Computed values

We ran r2SCAN ΔSCF on r2SCAN+rVV10 geometries on a surface W atom (bonded to H, O and 10 W; 1.2 Å below the adsorbate-free surface's top heavy atom) beside reacted EtSH (split into C2H5S (on W) and H (on W)) on half-monolayer (2×1) phase of O in triply coordinated sites on W(110) (coverage 0.88 × 10¹⁴ cm⁻²) (remark: its lab check passed, but had no case like this; other products may be lower) and found that its core-level W 4f7/2 binding energy (from the Fermi level, calibrated to one measured line) is 31.57 eV, its core-level W 4f7/2 binding-energy shift (relative to the substrate's own line) is 0.18 eV, its initial-state part of the W 4f7/2 shift (relative to the substrate's own line) is 0.31 eV and its final-state (screening) part of the W 4f7/2 shift (relative to the substrate's own line) is -0.13 eV.